Calculated properties

formula; symmetry; case; theory; result
Cu3SiO4; No. 121; -; r2SCAN+U; "mass per unit volume 5.30 g/cm³; energy above the convex hull of competing phases 104 meV/atom"
Y2AgTe; R-3m; -; r2SCAN+rVV10; "mass per unit volume 6.17 g/cm³; energy above the convex hull of competing phases 100 meV/atom; cohesive energy 4.43 eV/atom; DOS at the Fermi level 0.75 per eV per atom"
Ga2CuRu; No. 225; -; r2SCAN; "mass per unit volume 9.45 g/cm³; energy above the convex hull of competing phases 196 meV/atom; cohesive energy 4.10 eV/atom; DOS at the Fermi level 0.44 per eV per atom"
Ni3TiSi2; No. 12; -; r2SCAN; "mass per unit volume 6.30 g/cm³; energy above the convex hull of competing phases 74 meV/atom; cohesive energy 5.27 eV/atom; DOS at the Fermi level 0.55 per eV per atom"
Al4FeTc3; No. 51; -; r2SCAN; "mass per unit volume 6.82 g/cm³; energy above the convex hull of competing phases 129 meV/atom; cohesive energy 5.05 eV/atom; DOS at the Fermi level 0.56 per eV per atom"
CuZn2B3C16N16; No. 8; non-spin-polarized; r2SCAN+rVV10; "mass per unit volume 1.86 g/cm³; cohesive energy 5.63 eV/atom"
Ta16NiMg7O48; No. 69; -; HSE06; "mass per unit volume 7.89 g/cm³; energy above the convex hull of competing phases 2 meV/atom"
Tl5PbBi2; Pbam; -; r2SCAN; "mass per unit volume 10.95 g/cm³; energy above the convex hull of competing phases 12 meV/atom; cohesive energy 2.24 eV/atom; DOS at the Fermi level 0.34 per eV per atom"
TiY5N4; No. 12; -; r2SCAN; "mass per unit volume 5.39 g/cm³; energy above the convex hull of competing phases 195 meV/atom; cohesive energy 5.84 eV/atom; DOS at the Fermi level 0.38 per eV per atom"
BiAu3Sr2; No. 44; -; r2SCAN; "mass per unit volume 9.74 g/cm³; energy above the convex hull of competing phases 36 meV/atom; cohesive energy 3.47 eV/atom; DOS at the Fermi level 0.22 per eV per atom"
TmCoGe2; Cmcm; -; r2SCAN; "mass per unit volume 9.09 g/cm³; energy above the convex hull of competing phases 34 meV/atom; DOS at the Fermi level 0.41 per eV per atom"
VEu2O4; No. 139; -; r2SCAN; "mass per unit volume 7.75 g/cm³; energy above the convex hull of competing phases -29 meV/atom; cohesive energy 6.04 eV/atom; DOS at the Fermi level 1.00 per eV per atom"
AlGeSe; R-3m; -; r2SCAN+rVV10; "mass per unit volume 4.08 g/cm³; energy above the convex hull of competing phases 13 meV/atom; cohesive energy 4.08 eV/atom"
titanium(IV) carbonate; No. 14; non-spin-polarized; r2SCAN; "mass per unit volume 2.67 g/cm³; cohesive energy 6.08 eV/atom"
Zn4Rh3Li; No. 139; -; r2SCAN; "mass per unit volume 9.04 g/cm³; energy above the convex hull of competing phases 20 meV/atom; cohesive energy 3.44 eV/atom; DOS at the Fermi level 0.28 per eV per atom"
TaZr26Hf27N54; No. 2; -; r2SCAN; "mass per unit volume 10.59 g/cm³; energy above the convex hull of competing phases 55 meV/atom; cohesive energy 7.33 eV/atom; DOS at the Fermi level 0.31 per eV per atom"